| crystal | space group | system | method | result |
|---|---|---|---|---|
| cubic Y₂CuGa | #225 | - | DFT (PBEsol) | wavenumber of the lowest-lying optical phonon at the Brillouin zone centre (negative if imaginary) 76.20 cm⁻¹ |
| monoclinic TiSn₂Se₆ | #12 | -3% biaxial strain in the (001) plane | DFT-LDA | wavenumber of the lowest-lying optical phonon at the Brillouin zone centre (negative if imaginary) 38.39 cm⁻¹ |
| monoclinic PdGa₂S₄ | #12 | - | rVV10 | wavenumber of the lowest-lying optical phonon at the Brillouin zone centre (negative if imaginary) 27.14 cm⁻¹ |
| tetragonal aluminum phosphide | #136 | on the lattice of AlAs | DFT (PBEsol) | wavenumber of the lowest-lying optical phonon at the Brillouin zone centre (negative if imaginary) 76.34 cm⁻¹ |
| tetragonal Pt₂SSe | #115 | -1% uniaxial strain along [110] | r2SCAN meta-GGA | wavenumber of the lowest-lying optical phonon at the Brillouin zone centre (negative if imaginary) 98.56 cm⁻¹ |
| WOF3 | Cmcm | - | rVV10 | wavenumber of the lowest-lying optical phonon at the Brillouin zone centre (negative if imaginary) 80.01 cm⁻¹ |
| monoclinic Sr₅CaO₆ | #12 | - | r2SCAN+D3(BJ)-ATM | wavenumber of the lowest-lying optical phonon at the Brillouin zone centre (negative if imaginary) 114.9 cm⁻¹; average ε∞ 3.528; mean long-wavelength refractive index 1.878 |
| rhombohedral Ti₂W₃ | #166 | +1% biaxial strain in the (0001) plane | MACE-MPA-0 (machine-learned potential) | wavenumber of the lowest-lying optical phonon at the Brillouin zone centre (negative if imaginary) 136.2 cm⁻¹ |
| rhombohedral KLaIn₂Br₆ | #146 | - | PET-OMat-S (machine-learned potential) | wavenumber of the lowest-lying optical phonon at the Brillouin zone centre (negative if imaginary) 31.81 cm⁻¹ |
| orthorhombic CaMgHgF₆ | #44 | - | r2SCAN meta-GGA | wavenumber of the lowest-lying optical phonon at the Brillouin zone centre (negative if imaginary) 17.27 cm⁻¹; average ε∞ 2.521; mean long-wavelength refractive index 1.588 |
| 2H-chromium disulfide | - | +5.4% shear strain between [11-20] and [0001] | r2SCAN+D3(BJ) | wavenumber of the lowest-lying optical phonon at the Brillouin zone centre (negative if imaginary) 16.47 cm⁻¹ |
| orthorhombic In₃AlP₃As | #38 | +1.2% biaxial strain in the (010) plane | DFT (PBEsol) | wavenumber of the lowest-lying optical phonon at the Brillouin zone centre (negative if imaginary) 50.66 cm⁻¹ |
| tetragonal BeAg₂GeS₄ | #82 | - | DFT (PBEsol) | wavenumber of the lowest-lying optical phonon at the Brillouin zone centre (negative if imaginary) 35.80 cm⁻¹; average ε∞ 7.847; mean long-wavelength refractive index 2.801 |
| TaNiCo | P63/mmc | - | MACE-MPA-0 (machine-learned potential) | wavenumber of the lowest-lying optical phonon at the Brillouin zone centre (negative if imaginary) 44.99 cm⁻¹ |
| rhombohedral K₅CuSb₂ | #166 | - | r2SCAN meta-GGA | wavenumber of the lowest-lying optical phonon at the Brillouin zone centre (negative if imaginary) 37.55 cm⁻¹; κl,avg (300 K) 0.488 W m⁻¹ K⁻¹; lattice thermal conductivity perpendicular to the c axis at 300 K 0.478 W m⁻¹ K⁻¹; phonon thermal conductivity along the c-axis at 300 K 0.509 W m⁻¹ K⁻¹; orientation-averaged phonon thermal conductivity at 300 K for isotopically pure material 0.489 W m⁻¹ K⁻¹ |
| Fe2Pd4CuPt | Cmmm | at 8 GPa | MACE-MPA-0 (machine-learned potential) | wavenumber of the lowest-lying optical phonon at the Brillouin zone centre (negative if imaginary) 52.05 cm⁻¹ |
| NaKTa2S4 | P-3m1 | - | DFT (PBEsol) | wavenumber of the lowest-lying optical phonon at the Brillouin zone centre (negative if imaginary) 41.96 cm⁻¹; κl,avg (300 K) 18.27 W m⁻¹ K⁻¹; lattice thermal conductivity perpendicular to the c axis at 300 K 25.77 W m⁻¹ K⁻¹; phonon thermal conductivity along the c-axis at 300 K 3.271 W m⁻¹ K⁻¹; orientation-averaged phonon thermal conductivity at 300 K for isotopically pure material 18.52 W m⁻¹ K⁻¹ |
| tetragonal TiPd₄ | #87 | on the lattice of CrPd4 | DFT (PBEsol) | wavenumber of the lowest-lying optical phonon at the Brillouin zone centre (negative if imaginary) 132.5 cm⁻¹ |
| tetragonal LaCoNiP₂ | #119 | +2% biaxial strain in the (001) plane, other dimensions held | PET-OMat-S (machine-learned potential) | wavenumber of the lowest-lying optical phonon at the Brillouin zone centre (negative if imaginary) 79.98 cm⁻¹ |
| monoclinic Mg₆Hf₂ZrIn₃ | #12 | - | MACE-MPA-0 (machine-learned potential) | wavenumber of the lowest-lying optical phonon at the Brillouin zone centre (negative if imaginary) 67.72 cm⁻¹ |
| hexagonal Ca₂NI | #194 | - | r2SCAN meta-GGA | wavenumber of the lowest-lying optical phonon at the Brillouin zone centre (negative if imaginary) 52.34 cm⁻¹; average ε∞ 5.163; mean long-wavelength refractive index 2.272; double refraction (ne − no) 0.011 |
| tetragonal ZnHg₄Se₅ | #82 | - | DFT (PBEsol) | wavenumber of the lowest-lying optical phonon at the Brillouin zone centre (negative if imaginary) 25.92 cm⁻¹ |
| tetragonal Sr₅SSe₄ | #139 | at 4 GPa | r2SCAN meta-GGA | wavenumber of the lowest-lying optical phonon at the Brillouin zone centre (negative if imaginary) 43.45 cm⁻¹; average ε∞ 4.768; mean long-wavelength refractive index 2.184; double refraction (ne − no) -0.002 |
| orthorhombic lutetium orthovanadate | #63 | - | DFT (PBEsol) | wavenumber of the lowest-lying optical phonon at the Brillouin zone centre (negative if imaginary) 67.13 cm⁻¹; average ε∞ 4.070; mean long-wavelength refractive index 2.018 |